{"formula": "Ge", "case": "complex formed by an interstitial F atom and a monovacancy, at the measured lattice, charge -2, spin 1/2, about C1 symmetry, nucleus: Ge with 4 Ge at 2.46 to 2.54 Å, 5.61 Å from the atom with the most spin", "xc": "DD-PBE0 on HSE06 geometries", "remark": "probably depends on the cell's size; sensitive to the k-mesh; the isotropic part lacks core polarization", "⁷³Ge isotropic HF parameter a [MHz]": -26.2, "b(⁷³Ge) (hyperfine tensor with A∥ = a + 2b) [MHz]": -2.70}
{"formula": "zinc-blende SiGe", "case": "Ge vacancy, an ordered alloy, charge -3, spin 1/2, about C2v symmetry, nucleus: Ge with 4 Si at 2.41 to 2.46 Å, 4.35 Å from the atom with the most spin, mean of 4 alike", "xc": "PBEsol on HSE06 geometries", "remark": "a lower, rearranged state exists; the state is in doubt; the isotropic part lacks core polarization", "⁷³Ge isotropic HF parameter a [MHz]": -4.77, "b(⁷³Ge) (hyperfine tensor with A∥ = a + 2b) [MHz]": -0.81}
{"formula": "rutile GeO₂", "sg": "P4₂/mnm", "case": "complex formed by an interstitial H atom and a Ge vacancy, charge -2, spin 1/2, about Cs symmetry, nucleus: Ge with 6 O at 1.78 to 1.95 Å, 3.37 Å from the atom with the most spin, mean of 2 alike", "xc": "PBEsol on HSE06 geometries", "remark": "the isotropic part lacks core polarization", "⁷³Ge isotropic HF parameter a [MHz]": 2.06, "b(⁷³Ge) (hyperfine tensor with A∥ = a + 2b) [MHz]": -0.04}
{"formula": "quartz (SiO₂)", "sg": "P3₂21", "case": "Ge substituting for Si, charge -1, spin 1/2, about C1 symmetry, nucleus: Ge with 4 O at 1.80 to 1.92 Å, part of the defect and with the most spin", "xc": "PBEsol on HSE06 geometries", "remark": "a lower, rearranged state exists; the isotropic part lacks core polarization", "⁷³Ge isotropic HF parameter a [MHz]": -724, "b(⁷³Ge) (hyperfine tensor with A∥ = a + 2b) [MHz]": -9.74}